DFT results

crystal & symmetry & system & functional & remark & result \\
\hline
(101) face of alpha-cristobalite SiO2 carrying 4.9 hydroxyls per square nanometre as single silanols & - & N atom (in a molecule with no bond to the surface; bonded to 2 C and Hf; one of 4 alike) of intact adsorbed Hf(NEtMe)4, adsorbate coverage of 0.61 per nm² & r²SCAN on r²SCAN+rVV10 geometries & at best metastable, as a reacted form is lower & Bader charge of N (ground state) -1.31 e; Bader charge of N (with the core hole, counting its charge) -1.21 e; adsorbate's gain of Bader electrons with the core hole (which overstates the charge transfer) 0.05; range of the initial-state N 1s shifts over the like atoms (highest less lowest) 0.45 eV \\
interstitial H in amorphous InGaZnO4 (cooled at 270 K/ps) & - & mean over sites, Fermi level at the conduction band minimum, against ½H2 & HISS & a learned potential made the glass; not checked against measurements & formation energy (charge +1) -0.36 eV; formation energy (charge -1, counting only the hydride at -1) 0.54 eV \\
a-InGaZnO (In:Ga:Zn = 1:1:4) & - & O atom (bonded to 1 Ga and 3 Zn; 3.34 Å from the defect) at interstitial H (charge -1; as a hydroxyl; nearest metals Ga at 2.4 Å, Zn at 2.5 Å, Zn at 2.6 Å, Ga at 2.8 Å and Ga at 3.0 Å) & DFT (r2SCAN) & not checked against measurements; a learned potential made the glass; it may ionize in a larger cell; metals trap two of the electrons, and in HSE06 such forms are almost never as stable as charge +1; without the cell's charged background, about 0.2 eV higher per unit of positive charge; with the core hole its sign may differ & initial-state O 1s binding-energy shift (relative to its element's mean in the defect-free film) -0.23 eV; initial-state O 1s binding-energy shift (relative to the same atom without the defect) -0.27 eV \\
amorphous HfO2 with an OH coverage of 6.7 nm⁻² & - & etch step HF(g) → F (on 1 Hf) + H (on 1 O) (HF splitting its H-F bond, starting over Hf and O), in-plane supercell area: 1.19 nm2 & r²SCAN+rVV10 & one patch of a glass that a learned potential made & zero-point correction to the activation barrier (from the adsorbed state) -0.02 eV; zero-point correction to the transition-state energy (relative to the separated reactants) 0.04 eV; zero-point correction to the adsorption energy before reaction 0.07 eV; zero-point correction to the reaction energy (from the separated reactants to the product) 0.10 eV \\
amorphous Si3N4 with 4.3 NH2 and 4.3 NH per nm² & - & reaction [C4H10N]H* + RuO4 → [C4H10N]ORuO2(OH)* at a full inhibitor layer of butylamine (bound by BuNH2 → C4H11N*; 1.7 per nm²), 1.16 nm² cell & r²SCAN+rVV10 & one patch of a glass that a learned potential made; the slab has a lower form & reacting H-O distance at the transition state 1.17 Å; reacting C-O distance at the transition state 2.79 Å; reacting C-H distance at the transition state 1.39 Å \\
SiHCl2 adsorbate on the Co/Si-terminated CoSi(100) facet & - & - & optB88-vdW//rev-vdW-DF2 & the same calculation in rev-vdW-DF2 missed its lab check & formation energy (against HCl(g), SiH4(g) and H2(g)) -2.99 eV \\
bare tungsten(110) & - & reaction MoO2Cl2 → MoO2Cl* + Cl* at a full inhibitor layer of aniline (bound by aniline → C6H6N* + ½ H2; 2.0 per nm²), less one molecule per cell,, 1.48 nm² periodic slab model & r²SCAN+rVV10 & an unconfirmed saddle & reacting Mo-Cl distance at the transition state 2.88 Å; reacting Mo-W distance at the transition state 2.71 Å; reacting Cl-W distance at the transition state 2.60 Å \\
C at the Σ13 (431)[-111] symmetric tilt grain boundary in bcc Mo & - & one solute atom per 1.01 nm² & DFT (r2SCAN) & not checked against measurements & free-surface segregation energy from an interstitial site in bulk Mo (negative if bound) (solute left where the cleavage finds it) -1.53 eV \\
4H-silicon carbide & P6_3mc & Ge-on-C substitution, 4H, C(h) site, neutral defects at 1×10²⁰ cm⁻³, directionally averaged & r²SCAN + T-matrix and Boltzmann transport & this method missed its lab check & reduction of the lattice thermal conductivity at 300 K 57 %; added thermal resistivity at 300 K 3.1 m K/kW \\
the aqueous cleavage of the Si-Si bond of SiHF2-SiH3 (a cluster model of silicon) by HF2⁻ & - & 3 further explicit waters, etchant at 1 mol/L, associative path & r²SCAN-D4/SMD//B3LYP-D4 & this method missed its lab check & Gibbs energy barrier at 25 °C (largest rise from the reactants or any minimum reached first) 56.1 kJ/mol; log10 of the Eyring rate per bond in s⁻¹ (25 °C, 1 mol/L of etchant) 3.0 \\
the gas-phase dissociation ZrCp(OH)3⁻ → ZrCp(OH)2 + OH⁻ & - & - & ωB97M-V//ωB97X-D3(BJ) & not checked against measurements; the ion is at best metastable & dissociation energy at 0 K 2.86 eV \\
an extra H atom in amorphous Ta2N & - & mean over cells, no tunneling & PBEsol + harmonic transition-state theory on rescaled r²SCAN geometries and vibrations & not checked against measurements; for H in metallic glasses such barriers are mostly above the measured ones; a learned potential made the glass; may be off by several orders of magnitude & log10 of the diffusivity in m²/s (25 °C) -19.8; log10 of the diffusivity in m²/s (100 °C) -17.1; log10 of the diffusivity in m²/s (400 °C) -12.3 \\
Er-doped wurtzite GaN with Er on 25% of cation sites & - & zero stress, single Ga36Er12N48 SQS, monodomain state & r²SCAN+rVV10 & this method missed its lab check & piezoelectric constant d33 10.5 pm/V; piezoelectric constant d31 -4.6 pm/V; piezoelectric constant d15 -4.5 pm/V; piezoelectric constant d33,f of a clamped film (along c) 6.22 pm/V \\
hexagonal gallium nitride & - & defect pair of F at an interstitial site and H at an interstitial site, charge +1, spin 1/2, about C1 symmetry, nucleus: Ga with 4 N at 1.92 to 1.95 Å, 4.38 Å from the atom with the most spin & hybrid DFT (HSE06) & a lower, rearranged state exists; the isotropic part lacks core polarization & isotropic ⁶⁹Ga hyperfine coupling a 6.83 MHz; axial ⁶⁹Ga hyperfine coupling b (A∥ = a + 2b) 2.24 MHz \\
the reaction Ir(cyclo[C(CHCH3)CHCHCHCH])(cod)* → Ir(cod)* + cyclo[C(CHCH3)CHCHCHCH]* on Ir(211) & - & cod: 1,5-cyclooctadiene & RPBE//rev-vdW-DF2 & this method puts whole depositions too far uphill & reaction energy (each species adsorbed separately) -1.53 eV \\
H_i in a-In-Zn-O (In:Zn = 1:2) & - & number of atoms: 156, sample index: 5, Fermi level: CBM, reference: ½H2 & DD-PBE0 & a learned potential made the glass; the activation energy is too high, to judge by measurements & lowest formation energy plus long-range migration barrier (charge +1) 0.31 eV \\